Simulation summary

| compound | space group | case | functional | remark | result | experimental value |
|---|---|---|---|---|---|---|
| SnSc2Se2Te2 | P1 | - | r2SCAN meta-GGA | doubtful: the gap is so narrow that the bands may be inverted | hole effective mass (harmonic mean over directions) 0.352 mₑ | - |
| AgLiB2S4 | I-4, no. 82 | +2.25% [110]/[001] shear strain | r2SCAN meta-GGA | doubtful | hole effective mass (harmonic mean over directions) 1.076 mₑ | - |
| Cs2CeI6 | Fm-3m | - | PBEsol+SOC | - | hole effective mass (harmonic mean over directions) 0.846 mₑ | - |
| ZnMg4SeTe4 | Cm, no. 8 | - | r2SCAN meta-GGA | doubtful | hole effective mass (harmonic mean over directions) 0.464 mₑ | - |
| Ga4TeSeS2 | - | sheet, -0.75% uniaxial strain along a shortest lattice vector | DFT (PBEsol) | - | hole effective mass (harmonic mean over directions) 0.209 mₑ; elastic strain energy 0.456 meV per atom; uniaxial stress (tension positive) -0.561 N/m | - |
| PbFBr | - | two-dimensional structure, at the lattice parameters of PbFI | GLLB-SC | - | hole effective mass (harmonic mean over directions) 1.108 mₑ | - |
| BaSr2Ti3O9 | P-3m1 | +0.8% biaxial strain in the (0001) plane | DFT (PBEsol) | - | hole effective mass (harmonic mean over directions) 1.205 mₑ; elastic strain energy 1.624 meV per atom; half-trace of the in-plane stress tensor (compression negative) 2.966 GPa | - |
| open-framework Si (Si24) | Cmcm | +1.6% uniaxial strain along [001] | r2SCAN meta-GGA | - | hole effective mass (harmonic mean over directions) 0.294 mₑ; elastic strain energy 2.374 meV per atom; axial stress under uniaxial loading (tensile positive) 2.195 GPa | unstrained Si (phase not stated): hole mass 0.16 m_e (smallest effective mass) |
| Al4InAs4Sb | I-4m2, no. 119 | at the lattice parameters of GaAl4As4Sb | DFT (PBEsol) | - | hole effective mass (harmonic mean over directions) 0.196 mₑ; Voigt–Reuss–Hill shear modulus 33.51 GPa; aggregate Young's modulus Y (VRH) 87.82 GPa; single-crystal elastic constant C11 130.3 GPa; single-crystal elastic constant C12 39.88 GPa | - |
| C6H7NO3 | P2_1/m, no. 11 | - | DFT-LDA | doubtful | hole effective mass (harmonic mean over directions) 2.901 mₑ | - |
| PdRb2O2 | Immm, no. 71 | - | LMBJ | doubtful | hole effective mass (harmonic mean over directions) 2.209 mₑ | - |
| Ti3Pt3GeSi2 | Imm2 | - | DFT (PBEsol) | - | hole effective mass (harmonic mean over directions) 0.720 mₑ; median of the optical transition energies 2.970 eV | - |
| C13H11Br2N2Sb | Cm | +0.8% biaxial strain in the (001) plane | r2SCAN meta-GGA | doubtful | hole effective mass (harmonic mean over directions) 5.703 mₑ | - |
| Sb4SSe3Te2 | R3m, no. 160 | - | r2SCAN+rVV10 | - | hole effective mass (harmonic mean over directions) 1.540 mₑ | - |
| TaLaSrBaO6 | Cm, no. 8 | -1.5% uniaxial deformation along [001] | r2SCAN meta-GGA | doubtful | hole effective mass (harmonic mean over directions) 3.404 mₑ | - |
| Cs4RbCuSb2 | R-3m | +1% uniaxial strain along [1-100] | r2SCAN meta-GGA | doubtful | hole effective mass (harmonic mean over directions) 0.994 mₑ | - |
| HgBeSiSe4 | I-4, no. 82 | - | DFT (PBEsol) | - | hole effective mass (harmonic mean over directions) 0.279 mₑ; Voigt–Reuss–Hill shear modulus 24.76 GPa; aggregate Young's modulus Y (VRH) 62.77 GPa; single-crystal elastic constant C11 66.03 GPa; single-crystal elastic constant C12 29.62 GPa | - |
| Pb3MoO6 | C2/m | -3% biaxial strain in the (001) plane | EV93 | - | hole effective mass (harmonic mean over directions) 0.621 mₑ; median of the optical transition energies 4.598 eV | - |
| Y2Si2O7 (yttrium pyrosilicate) | P2_1/m, no. 11 | +1% (001) biaxial strain | r2SCAN meta-GGA | - | hole effective mass (harmonic mean over directions) 4.572 mₑ; elastic strain energy 1.621 meV per atom; half-trace of the in-plane stress tensor (compression negative) 2.290 GPa | - |
| SnH7N3O3 | P21/c | - | DFT-LDA | - | hole effective mass (harmonic mean over directions) 2.786 mₑ | - |
| Tl2S5 | C2/m | - | r2SCAN meta-GGA | - | hole effective mass (harmonic mean over directions) 0.347 mₑ | - |
| ordered Ga0.5Al0.5As | Cm, no. 8 | - | r2SCAN meta-GGA | - | hole effective mass (harmonic mean over directions) 0.234 mₑ | - |
| C20H14S2 | P2_1/c, no. 14 | - | r2SCAN+D3(BJ) | - | hole effective mass (harmonic mean over directions) 2.232 mₑ | - |
| PbCs2Te2 | Ibam, no. 72 | -2.4% (001) biaxial strain | HSE06 hybrid DFT | doubtful | hole effective mass (harmonic mean over directions) 0.975 mₑ | - |